Within DFT-HSE06, the (101) surface of Ir8Pt in I4/mmm (6.9 Å film) is found to have a calculated band gap of 0.00 eV.
LaBiO$_{4}$ in I4$_{1}$/a was studied in DFT-PBEsol, where its atomic volume equals 14.7 Å³ per atom.
CdHgZnSe3 in P1 was studied in DFT-HSE06, where its calculated widest band gap in the vicinity of the Fermi level equals 1.067 eV and its calculated energy gap between occupied and unoccupied states equals 1.067 eV.
Within DFT-PBEsol, the (001) facet of CsLiCl$_{2}$ in P4/nmm (9.4 Å film) is found to have an electron affinity (EA) of 1.00 eV.
The (110) facet of Sc$_{5}$Ir$_{4}$Pd in P4/mmm (8.9 Å film) was studied in DFT (LDA) (remark: doubtful: it includes the strain energy of another functional's geometry), where its specific surface energy equals 2.29 J/m^2.
Within DFT-PBEsol, the (010) facet of Be$_{2}$ZnTe$_{3}$ in Cc (18.3 Å film) is found to have an electron affinity (EA) of 3.50 eV.
The neutral Au$_{Zr}$ defect in Zr$_{3}$Pt$_{2}$AuAl$_{3}$ in P31m (54-atom cell, from the pure elements) was studied in DFT-HSE06 (remark: doubtful: it includes the strain energy of another functional's geometry), where its formation enthalpy equals 1.79 eV.
The (100) facet of Cs$_{2}$AuMnBr$_{6}$ in I4/mmm (3.9 Å film) was studied in HISS, where its net spin moment equals 0.40 μB/atom.
Within DFT-PBEsol, the (110) surface of Tl2S2Te in Cmc21 (5.9 Å film) is found to have an electron affinity (EA) of 3.36 eV.
Within DFT-HSE06, BaMg$_{2}$S$_{3}$ in Immm is found to have an average electron effective mass of 0.44 m₀.
Within EAM (force field), W4Mo in I4/m is found to have an atomic volume of 15.9 Å³ per atom.
Within DFT-HSE06, MgSc2Pt2 in P4/mbm is found to have a calculated band gap of 0.00 eV.
Within DFT-r2SCAN, the neutral V$_{Zr}$ defect in Zr$_{2}$AuAg in P4/mmm (32-atom cell) is found to have an electronic DOS in a window of about ±0.4 eV centered on the Fermi energy of 1.003 states/eV per atom.
The neutral Au$_{i}$ defect in Sr$_{2}$Pd$_{4}$AuGa$_{3}$ in P$\bar{4}$m2 (30-atom cell) was studied in r2SCAN+SOC (remark: doubtful: a label or description may not fit the structure that was computed), where its electronic DOS in a window of about ±0.4 eV centered on the Fermi energy equals 0.411 states/eV per atom.
The (100) facet of Pb$_{4}$SnSSe$_{4}$ in I4/m (19.1 Å film) was studied in DFT-r2SCAN, where its mean NN distance equals 2.835 Å, its film thickness (nucleus to nucleus) equals 18.29 Å and its minimum distance between any two atoms equals 2.706 Å.
Within DFT-r2SCAN, the Zr$_{Ta}$ defect (next to 3 Mo and 11 Ta) in Ta$_{6}$Mo in R$\bar{3}$m (1 in 24) is found to have a substitutional energy of 0.53 eV.
Within DFT-PBEsol, the (100) facet of Sc$_{3}$SiSe in P2$_{1}$/m (14.9 Å film) is found to have a work function φ of 3.14 eV.
The (101) facet of TaCo$_{5}$Al$_{4}$ in P4/mmm (8.2 Å film) was studied in optB86b-vdW, where its net spin moment equals 0.20 μB/atom.
Within DFT-HSE06, Zr$_{4}$C$_{2}$AsSe in P$\bar{6}$m2 is found to have an electronic DOS in a window of about ±0.4 eV centered on the Fermi energy of 0.311 states/eV per atom.
The (100) surface of VIr8Ni2 in C2/m (6.5 Å film) was studied in DFT-PBEsol, where its work function φ equals 4.89 eV.
Within DFT-PBEsol, the neutral As$_{P}$ defect in Y$_{8}$As$_{4}$P$_{3}$S in R$\bar{3}$m (32-atom cell, from the pure elements) is found to have a formation enthalpy of 0.24 eV.
The (010) facet of IrP$_{2}$ in P2$_{1}$/c (14.5 Å film) was studied in DFT-PBEsol, where its specific surface energy equals 2.00 J/m^2.
Within DFT-r2SCAN, the Mo$_{V}$ defect in VSe in Cmcm (1 in 16) is found to have a cell parameter a of 3.840 Å, a lattice parameter b of 6.359 Å, a length of lattice vector c of 6.037 Å, an avg. dopant–NN distance (6 neighbors) of 2.647 Å and a lattice volume change on a per-atom basis of -0.242 %.
Within MACE-MPA-0 (machine-learned potential), the Fe$_{Ga}$ defect (next to 1 In, 1 S and 2 Se) in a sheet of InGa$_{3}$Se$_{3}$S (1 in 12) is found to have a substitutional energy of 1.55 eV.
Within r2SCAN+SOC, the Sc$_{Nb}$ defect in WC-type NbN (1 in 18) is found to have an electronic DOS in a window of about ±0.4 eV centered on the Fermi energy of 0.272 states/eV per atom.
The (100) facet of Hf$_{2}$IrCo$_{2}$ in P4/mbm (9.9 Å film) was studied in DFT-HSE06, where its work function φ equals 3.25 eV.
Within DFT-HSE06, the (001) surface of NiTa2O6 in P42/mnm (18.0 Å film) is found to have a mean NN distance of 1.930 Å, a film thickness (nucleus to nucleus) of 17.50 Å and a minimum distance between any two atoms of 1.853 Å.
GeSiO$_{4}$ in I4$_{1}$md was studied in DFT (LDA) (remark: doubtful: it includes the strain energy of another functional's geometry), where its E$_{form}$ equals -2.53 eV per atom.
Sn$_{2}$BiSbTe$_{5}$ in Cm was studied in DFT-r2SCAN, where its E$_{form}$ equals -0.19 eV per atom.
Within BEEF-vdW, the (001) facet of Ag$_{4}$Al$_{7}$ in C2/m (6.6 Å film) is found to have an electronic DOS in a window of about ±0.2 eV centered on the Fermi energy of 0.315 states/eV per atom.
Cu$_{2}$ZnSiS$_{2}$Te$_{2}$ in Fmm2 was studied in M06-SX, where its hole effective mass (harmonic mean over directions) equals 0.399 m₀.
The (110) facet of MgSc$_{2}$Zn in P4mm (4.4 Å film) was studied in AM05, where its work function φ equals 2.54 eV.